{"formula": "Zr8Co2N", "sg": "C2/m, No. 12", "case": "-1.2% axial strain in the [010] direction", "xc": "GGA-PBEsol", "remark": "doubtful: the average over energy may be far from the value at the Fermi level itself, and can even change the other way", "near-Fermi-level density of states (DOS, window half-width ≈ 0.4 eV) [states/eV per atom]": 0.925}
{"formula": "MnGa2BiO8", "sg": "Cmmm, No. 65", "xc": "GGA-PBEsol", "near-Fermi-level density of states (DOS, window half-width ≈ 0.4 eV) [states/eV per atom]": 0.274, "spin polarization ratio near the Fermi energy [%]": 63.87, "arithmetic mean of the Voigt and Reuss shear moduli [GPa]": 81.81, "Hill-averaged Young's modulus [GPa]": 214.5, "maximum atom-resolved spin moment [μ_B]": 1.895, "ν (Hill average)": 0.311}